Calculations on Ta(CH3)I4 adsorbate on Al3Ta(110), Al-terminated with r2SCAN+rVV10//rev-vdW-DF2 (remark: the same calculation in rev-vdW-DF2 missed its lab check) yield a formation energy relative to Ta(s), CH4(g), HI(g) and H2(g) of -4.63 eV.
Calculations on the H_i-O_i complex in hexagonal La2O3 (space group No. 164) (charge 0, spin 1/2, about Cs symmetry, nucleus: La with 8 O at 2.34 to 3.02 Å, 2.39 Å from the atom with the most spin) with DD-PBE0 on HSE06 geometries (remark: this charge is never the stable one; the isotropic part lacks core polarization) yield a ¹³⁹La isotropic hyperfine coupling constant of -19.1 MHz and a ¹³⁹La dipolar hyperfine term A_dip (A∥ = A_iso + 2A_dip) of -0.45 MHz.
With PBEsol at r2SCAN's lattice, we obtain for the Ti_Hf-N_i complex in monoclinic HfO2 (q = +3, point group C1) (remark: the structure may be metastable in r2SCAN) a mean bond length d_N–O from the defect N to its 3 nearest O atoms (96-atom host supercell) of 1.423 angstrom.
Calculations on an O atom (in C3H9HfO3; bonded to C and Hf, and to Si of the surface) of reacted Hf(OMe)4 (split into C3H9HfO3 (on O and Si) and CH3O (on Si)) on dehydrated a-SiO2 (strained, exposed Si sites, 1.4 free OH nm⁻²) (adsorbed at a surface density of 0.69 × 10¹⁴ per cm²) with r2SCAN+rVV10 (remark: one small patch, and a learned potential made the glass; the surface is metastable, as it has a lower form; other products may be lower) yield a bonded O–C distance of 1.45 angstrom, a bonded O–Hf distance of 2.32 angstrom, an O–Si bond length to the surface of 1.67 angstrom and a height z (z = 0 at the top heavy atom of the adsorbate-free surface) of 0.0 angstrom.
With r2SCAN with HSE06 band edges, we obtain for a Co_i center in orthorhombic ZrO2 (space group No. 29) (best-case growth conditions for incorporation, μ_Co = 0 eV with the elemental standard state as zero) (remark: a lower state may be missing; not checked against measurements) a formation energy at the VBM for charge state +4 of -5.28 eV, a formation energy at the VBM for charge state +3 of -4.74 eV, a formation energy at the VBM for charge state +2 of -2.80 eV, a formation energy at the VBM for charge state +1 of -0.22 eV, a formation energy at the VBM for charge state 0 of 3.59 eV and a formation energy at the VBM for charge state -1 of 8.26 eV.
With HSE06 ΔSCF on r2SCAN geometries, we obtain for an In atom (with a share of the trapped electrons; neighbours O at 2.10, 2.29 and 2.31 Å; nearest metal In at 3.26 Å; 1.68 Å from the defect) at an O vacancy holding one H (charge -1; as H on metal; the missing O was bonded to 1 In, 1 Ga and 1 Zn; nearest metals In at 1.7 Å, In at 2.0 Å, In at 2.3 Å, Zn at 2.3 Å and Zn at 3.7 Å) in amorphous In-Ga-Zn-O (In:Ga:Zn = 5:1:6) (remark: not checked against measurements; a learned potential made the glass; the structure isn't a minimum in HSE06; metals trap two of the electrons, and in HSE06 such forms are almost never as stable as charge +1; without the cell's charged background, about 0.2 eV higher per unit of positive charge) an In 3d XPS binding energy shift vs. the mean over In atoms in the defect-free film of -0.33 eV.
Calculations on XeF2 adsorbed on the hydroxylated (110) surface of rutile SnO2 carrying 4.7 terminal and 4.7 bridging OH per nm² (molecular adsorption, coverage 0.78 nm⁻²) with RPBE-D3//r2SCAN+rVV10 (remark: not checked against measurements; depends on the slab's thickness) yield an adsorption energy, defined as E(adsorbate/surface) − E(surface) − E(free adsorbate) of -0.32 eV.
With HSE06 on r2SCAN+rVV10 geometries, we obtain for Ge-alloyed polar Pca2₁ ZrO2 with Ge on 6.25% of cation sites ((111)-oriented film at +2% biaxial strain, single Zr30Ge2O64 special quasirandom structure, lowest unconstrained polarization-switching path found for 32 formula units) (remark: the polar phase is strongly distorted) a calculated electronic band gap (at the transition state) of 5.53 eV.
With harmonic transition-state theory on RPBE//rev-vdW-DF2, we obtain for the reaction RuCl(CO)2* → Ru(CO)2* + Cl* on Al-terminated RuAl(100) a log10(k_f/s⁻¹) at 200 °C of 11.1, a log10(k_f/s⁻¹) at 300 °C of 11.4, a log10(k_f/s⁻¹) at 400 °C of 11.6 and a log₁₀(k_−1/s⁻¹), reverse step, per site with θ = 1 for each reacting adsorbate, T = 300 °C of 6.3.
With harmonic transition-state theory on rev-vdW-DF2, we obtain for CO* → C* + O* on Rh(111) (remark: this method missed its lab check on barriers) a log10(k_f/s⁻¹) at 200 °C of -16.9, a log10(k_f/s⁻¹) at 300 °C of -11.8, a log10(k_f/s⁻¹) at 400 °C of -8.2, a log₁₀(k_−1/s⁻¹), reverse step, per site with θ = 1 for each reacting adsorbate, T = 300 °C of -2.7 and a log₁₀ of the surface reaction probability per collision from the gas phase at 300 °C of -9.9.
With r2SCAN+rVV10, we obtain for ML SnSe (structure type: SnS) (under -2% uniaxial strain along the zigzag direction, armchair lattice constant fixed, relaxed from a polar initial structure) (remark: not checked against measurements) a lattice parameter (armchair) of 4.481 angstrom, a zigzag lattice parameter a_zz of 4.092 angstrom, a distance between the top and bottom atomic planes of 2.97 angstrom, an in-plane polar displacement of the cations along the armchair (AC) direction of 0.350 angstrom, a 2D polarization (in-plane) of 313 pC/m and an effective charge from the dipole moment per metal atom divided by its polar displacement of 5.1 e.
With ωB97M-V//ωB97X-D3(BJ), we obtain for the dissociative attachment process e + WOBr → Br⁻ + WO in the gas phase (remark: not checked against measurements; a ground state's spin is unsure) a thermodynamic threshold energy at 0 K of 0.47 eV.
With rev-vdW-DF2//r2SCAN+rVV10, we obtain for the reaction N-H* + PCl3 → N-PCl2* + HCl on amorphous Si2N2O with 1.7 NH2, 3.4 OH and 3.4 NH per nm² (1.18 nm² cell) (remark: not checked against measurements; its edge-sharing tetrahedra may be unusually reactive; one patch of a glass that a learned potential made; the slab has a lower form) an E(separated products) − E(separated reactants) of -0.15 eV.
Calculations on Hf-doped SnO2 (P42/mnm, 6.25% of Sn sites substituted, 1.7×10²¹ cm⁻³) (periodic charge-neutral doping, pristine r2SCAN lattice constants, SOC not included) with r²SCAN (remark: not checked against measurements) yield a number of itinerant carriers in the host bands per dopant of 0.00.
Calculations on the reaction SiCl3N(C(CH3)(NCH3))(CH3)* → SiCl2N(C(CH3)(NCH3))(CH3)* + Cl* on Ru/Si-terminated CsCl-type RuSi(110) with harmonic transition-state theory on rev-vdW-DF2 (remark: this method missed its lab check on barriers; an adsorbed state has a lower form, perhaps behind a barrier; a lower, chelated state may have been missed) yield a log10(k_f/s⁻¹) at 200 °C of 5.3, a log10(k_f/s⁻¹) at 300 °C of 6.5 and a log10(k_f/s⁻¹) at 400 °C of 7.3.
With r2SCAN-D4//ωB97X-D3(BJ), we obtain for the reactant complex of the gas-phase protolysis In(CH3)3 + CH3OH → In(CH3O)(CH3)2 + CH4 (singlet) (remark: not checked against measurements) a H − H(separated reactants) at 298 K of -46.9 kJ mol⁻¹.
Calculations on an H atom (neighbours Ga at 1.58 Å (which has 3 O), Zn at 2.02 Å (3 O), Zn at 2.12 Å (4 O); nearest O at 2.38 and 2.72 Å) at an O vacancy holding one H (charge 0; as H on metal; the missing O was bonded to 1 Ga and 3 Zn; nearest metals Ga at 1.8 Å, Zn at 2.0 Å, Zn at 2.0 Å, Zn at 2.6 Å and In at 3.3 Å) in amorphous In-Ga-Zn-O (In:Ga:Zn = 1:3:6) with HSE06 on r2SCAN geometries (remark: a learned potential made the glass; this form is never the stable one in HSE06) yield a s-projected atomic spin population (PAW sphere) of 0.001 electrons.
Calculations on the C_Si-H_i complex in β-Si3N4 (charge -3, C1 symmetry, local vibrational mode: the highest of 3 found about its light atoms, mainly a stretch of C-H) with r²SCAN (remark: further local modes may be missing) yield a v = 0 → 1 transition wavenumber in this mode's one-dimensional anharmonic potential of 3118 cm⁻¹, an anharmonic first-overtone frequency of 6105 cm⁻¹, an anharmonic fundamental ν_01 after H → D isotopic substitution of 2314 cm⁻¹, a ν(H)/ν(D) (anharmonic) of 1.348 and a relative anharmonic correction to the harmonic frequency of -3.9 %.
Calculations on the decomposition of surface-bound CH3C(CH2)N to surface-bound CH3C(CH)N and hydrogen adatom on Ni(111) with r2SCAN+rVV10//rev-vdW-DF2 (remark: the same calculation in rev-vdW-DF2 missed its lab check) yield an activation barrier relative to the adsorbed reactant of 0.46 eV.
With PBEsol + Landauer transport, we obtain for chlorine at the asymmetric (10 -6 -4 1)/(8 -6 -2 -9) grain boundary with 70° misorientation in hexagonal close-packed ruthenium (lowest-energy configuration from the search, coverage 7.94 nm⁻²) (remark: the same calculation in r2SCAN missed its lab check on pure metals' clean boundaries; the solute changed the boundary's structure; a lower structure may exist; without spin, though a magnetic state lies lower) a segregation-induced change in GB specific resistance of 0.539 fΩ m², an AR of 1.30 fΩ m², an average electron reflection coefficient, incident from the (10 -6 -4 1) grain of 65.0 %, an average electron reflection coefficient, incident from the (8 -6 -2 -9) grain of 69.3 % and an areal Landauer conductance of 0.5158 ×10¹⁵ S/m².
With r²SCAN, we obtain for polar orthorhombic (Pca21) ZrO2 with Sn on 12.5% of the cation sites (stress-free, one quasi-random Zr28Sn4O64 cell, uniform polarization reversal through the tetragonal structure) (remark: the same calculation in r2SCAN+rVV10 missed its lab check; real films switch at far lower fields) an intrinsic coercive field from the maximum slope of the switching path, forward of 8.7 MV/cm and an intrinsic E_c from the steepest slope of the path (backward) of 10.7 MV/cm.
With r²SCAN, we obtain for an O atom (neighbours Ga at 1.83 Å (which has 4 O), Ga at 1.87 Å (3 O), Zn at 1.90 Å (4 O); 3.48 Å from the defect) at an O vacancy (charge 0; the missing O was bonded to 3 In and 1 Ga; nearest metals In at 1.5 Å, Ga at 1.8 Å, In at 2.6 Å, In at 2.7 Å and Ga at 3.2 Å) in low-density a-InGaZnO4 (ρ = 5.53 g/cm³) (remark: such values missed their lab check; a learned potential made the glass; includes a lasting rearrangement of the glass) a NQCC C_Q for ¹⁷O of 5.61 MHz and a η_Q of 0.55.
Calculations on a Si dangling bond (backed by two Si and one O) near the interface of SiO2 on Si(001) (model 3) (0.7 Å into the Si from interface 2, total charge 0, reaction: Si• + H2O → Si-OH + H) with r²SCAN (remark: one path at one site in one model; the released atom ends up bonded, not free; an end point may not be fully relaxed; not checked against measurements) yield an activation barrier in the forward direction of 0.06 eV, an activation energy for the reverse reaction, E_a,r of 1.04 eV and a ΔE = E_final − E_initial of -0.98 eV.
With HISS + transition-state theory with a kT/h prefactor, we obtain for V_O near the a-HfO2/a-InGa3Zn2O8 interface (2.0 Å into the amorphous HfO2 from interface 1, total charge +1, reaction: H in the O vacancy → the vacancy + H on a nearby anion) (remark: one path at one site in one model; may include a change elsewhere in the stack; not checked against measurements) a common logarithm of the forward rate coefficient in s⁻¹, with zero-point correction, at 125 °C of -8.0 and a common logarithm of the forward rate coefficient in s⁻¹, with zero-point correction, at 400 °C of 0.8.
With transition-state theory on r2SCAN+rVV10, we obtain for the etch step *ReF + *F → ReF2(g) (the Re is an adatom, and takes F from the terrace) on Re(0001) with 1.0 F/nm² on the terrace (1.05 nm^2 surface supercell) (remark: not checked against measurements; a higher saddle may lie on the way; the products lie above the transition state) a base-10 logarithm of the rate constant over the barrier, in s⁻¹, at 25 °C of 0.8, a base-10 logarithm of the rate constant over the barrier, in s⁻¹, at 250 °C of 6.1 and a base-10 logarithm of the rate constant over the barrier, in s⁻¹, at 600 °C of 8.8.
With r²SCAN, we obtain for a freestanding 3.98 nm (0001) film of hexagonal MoP (space group No. 187) (25-layer slab, Mo-terminated on both sides) (remark: not checked against measurements) an energy per atom relative to the bulk crystal at 0 K (excess atoms referenced to Mo metal) of 0.151 eV atom⁻¹ and a 0 K surface excess energy per nominal area with a metallic Mo reservoir for off-stoichiometric atoms of 3.32 J/m^2.
With harmonic transition-state theory on RPBE//rev-vdW-DF2, we obtain for the reaction Al(CH3)(Cp)* → Al(Cp)* + CH3* on Al-terminated θ-CuAl2(001) (remark: a bond is so stretched that an adsorbate may be little more than its pieces; the barrier may be far too high, as the path may not begin at the reactant's lowest pose; the path may not begin at the reactant's pose) a log10(k_f/s⁻¹) at 200 °C of 9.7, a log10(k_f/s⁻¹) at 300 °C of 10.4 and a log10(k_f/s⁻¹) at 400 °C of 10.9.
Calculations on the etch step Cl2(g) → Cl (held as an anion, near the surface but with no covalent bond to it) + Cl (on a further Si and a further Si), with the surface's Si-Si parted (the first reaction of Cl2 near the Si-Si back bond of (*Si)SiCl3; once the site has reacted with 2 Cl2; Ge in place of one of the site's Si neighbours) on Si(100)-(2×1) passivated with one Cl per dimer atom (two per dimer) (1.18 nm^2 surface supercell) with r2SCAN+rVV10 (remark: this method missed its lab check on barriers; a higher saddle may lie on the way; another bond may react more easily; includes the strain of a crowded layer) yield an activation energy from the adsorbed state of 0.92 eV, a relative energy of the transition state, with the separated reactants as zero of 0.73 eV, a backward reaction barrier of 0.31 eV and a largest cumulative energy rise between any state and a later one on the reaction pathway of 0.92 eV.
With HSE06 on r2SCAN geometries, we obtain for an O atom (bonded to 4 In at 2.14 to 2.31 Å) in amorphous In-Ga-Zn-O (In:Ga:Zn = 3:1:1) (pristine structure from quench run 2) (remark: such values missed their lab check; a learned potential made the glass) a NQCC C_Q for ¹⁷O of 1.79 MHz.
With r²SCAN, we obtain for K (space group Im-3m) a length of lattice vector a of 5.349 angstrom. In experiments on it, a = 5.321 Å (bcc, 293 K).
Calculations on the reaction Mo(cht)(CO)3 → Mo(cht)(CO)2* + CO (Mo(cht)(CO)3 = tricarbonyl(cycloheptatriene)molybdenum) on native oxide of molybdenum, modeled as amorphous MoO3 with 4.1 OH per nm² (simulation cell cross-section 1.46 nm²) with optB88-vdW//r2SCAN+rVV10 (remark: not checked against measurements; one patch of a glass that a learned potential made) yield an E(separated products) − E(separated reactants) of -0.19 eV.
With r2SCAN+rVV10, we obtain for perovskite SrHfO3 with 2 N substituting for O and 1 O vacancy per 8 formula units (most favorable arrangement found, P1 symmetry, no external stress) (remark: not checked against measurements) an effective coordination number (ECoN) of Hf of 5.7, a maximum displacement of hafnium atoms from their ideal sites of 0.15 angstrom, a maximum displacement of oxygen atoms from their ideal sites of 0.55 angstrom and a maximum displacement of nitrogen atoms from their ideal sites of 0.44 angstrom.